rev-vdW-DF2 predicts that the aluminum sulfide (1 0 0) surface (C2/m) (d_slab = 7.4 Å) has a calculated Eg of 1.68 eV. In experiments on bulk Al2S3 (wurtzite), the band gap is 4.1 eV (298 K). DFT (PBEsol) predicts that Sn₂Si₅GeC₂ (Cm) has a calculated Eg of 0.00 eV. r2SCAN meta-GGA predicts that gold-site arsenic in B11 TiAu (sublattice concentration 1/16) has an a of 3.335 Å, a c-axis lattice parameter of 6.068 Å, a mean distance between the dopant and its 14 nearest neighbours of 3.036 Å and a relative change in volume per atom of 0.246 %. HSE06 hybrid DFT predicts that KRb5Br6 (Cm) has a mean interatomic distance between rubidium and its 6 nearest neighbouring atoms of 3.484 Å and a mean interatomic distance between potassium and its 6 nearest neighbouring atoms of 3.388 Å. HSE06 hybrid DFT predicts that a neutral vacant lanthanum site (site 2 of 5) in La₁₂AgAl₃ (P4/mmm) (32-atom cell, chemical potentials of the pure elements) (remark: doubtful: it includes the strain energy of another functional's geometry) has a ΔEf of 1.17 eV. SevenNet-0 (machine-learned potential) gives Sc5PdNi4 (P4/mmm) (remark: without LO-TO splitting) a top zone-centre optical mode of 214 1/cm. r2SCAN meta-GGA gives a (0001)-oriented film of Pt₂Cu (approximately 13 Å thick, with Ni on the outermost Pt sites) an electronic density of states near the Fermi level (within about 0.2 eV) of 0.627 states/eV per atom, a spin polarization around the Fermi energy of -30.17 % and a maximum local spin moment of 0.855 Bohr magnetons. HSE06 hybrid DFT predicts that the (100) surface of Ca2CdSbBi (Cmc21) (9.3 Å film) has a calculated Eg^dir of 0.707 eV.